When Cu1 Mg1 Ru1 Sc1 [F-43m, cubic] is calculated with DFT (r2SCAN), the energy of formation is -0.23 eV per atom.
When Fe1 Pt1 Sb2 Zr2 [I-42d, tetragonal] is calculated with DFT (r2SCAN), the energy of formation is -0.83 eV per atom.
We ran DFT (r2SCAN) on In1 La1 Pd6 [P4/mmm, tetragonal] and found that its energy of formation is -0.64 eV per atom.
When Ba1 In4 Sn2 [Cmmm, orthorhombic] is calculated with DFT (r2SCAN), the energy of formation is -0.27 eV per atom.
When Fe1 Ga1 Ni1 V1 [F-43m, cubic] is calculated with DFT (r2SCAN), the energy of formation is -0.24 eV per atom.
When Hf13 S24 [P-1, triclinic] is calculated with DFT (r2SCAN), the energy of formation is -1.78 eV per atom.
When La3CuN3 [P4/mmm] is calculated with DFT (r2SCAN), the energy of formation is -1.28 eV per atom.
We ran DFT (r2SCAN) on Pd14 Sc1 Ta1 [P4/mmm, tetragonal] and found that its energy of formation is -0.38 eV per atom.
We ran DFT (r2SCAN) on Mn1 P1 Zr1 [P21/m, monoclinic] and found that its energy of formation is -1.08 eV per atom.
When Na1 O14 P4 Ru2 [P-1, triclinic] is calculated with DFT (r2SCAN), the energy of formation is -2.02 eV per atom.
When RhIr5 [Cmmm] is calculated with DFT (r2SCAN), the energy of formation is -0.01 eV per atom.
When Al4 Ir1 Pd2 Sr1 [R-3m, rhombohedral] is calculated with DFT (r2SCAN), the energy of formation is -0.75 eV per atom.
When ordered MgI1.5Br0.5 [C2/m, monoclinic] is calculated with r2SCAN+rVV10, the energy of formation is -1.33 eV per atom.
When Ag1 In4 Sr1 [Cmcm, orthorhombic] is calculated with DFT (r2SCAN), the energy of formation is -0.35 eV per atom.
When C4 Si1 V16 [C2/m, monoclinic] is calculated with DFT (r2SCAN), the energy of formation is -0.39 eV per atom.
When Pb6 Po1 Se5 [C2/m, monoclinic] is calculated with r2SCAN+rVV10, the energy of formation is -0.59 eV per atom.
When BiTeSe4 [P2/m] is calculated with r2SCAN+rVV10, the energy of formation is -0.09 eV per atom.
We ran r2SCAN+rVV10 on Cs3 O3 S1 V1 [P21/m, monoclinic] and found that its energy of formation is -2.22 eV per atom.
We ran DFT (r2SCAN) on Si6 V5 Zr5 [Amm2, orthorhombic] and found that its energy of formation is -0.74 eV per atom.
We ran DFT (r2SCAN) on Hf3Fe2Co [P4/mmm] and found that its energy of formation is -0.22 eV per atom.
When Co1 Fe1 O12 P4 [C2/c, monoclinic] is calculated with r2SCAN+U, the energy of formation is -2.26 eV per atom.
We ran r2SCAN+rVV10 on Al2 Ge1 Hg1 I8 [C2/m, monoclinic] and found that its energy of formation is -0.50 eV per atom.
When La1 O1 Sb1 Zn1 [R-3m, rhombohedral] is calculated with DFT (r2SCAN), the energy of formation is -1.87 eV per atom.
We ran r2SCAN+rVV10 on I6 In5 Rb1 [C2/m, monoclinic] and found that its energy of formation is -0.66 eV per atom.
We ran DFT (r2SCAN) on TlHgRu2O8 [C2/m] and found that its energy of formation is -0.74 eV per atom.
We ran r2SCAN+rVV10 on Sr2AuBi [Fm-3m] and found that its energy of formation is -0.97 eV per atom.
When Ra2YbMoO6 [R-3m] is calculated with r2SCAN+U, the energy of formation is -2.93 eV per atom.
We ran r2SCAN+U on Ca1 Co3 O12 Si4 [P1, triclinic] and found that its energy of formation is -2.62 eV per atom.
We ran DFT (r2SCAN) on Ba2MgAu3Ge4 [P-4m2] and found that its energy of formation is -0.55 eV per atom.
When Hg1 Pt1 Pu1 [Cmcm, orthorhombic] is calculated with DFT (r2SCAN), the energy of formation is -0.79 eV per atom.
When TaMoS4 [Pm] is calculated with r2SCAN+rVV10, the energy of formation is -1.09 eV per atom.
When Y3Co2Ni [P4/mmm] is calculated with DFT (r2SCAN), the energy of formation is -0.18 eV per atom.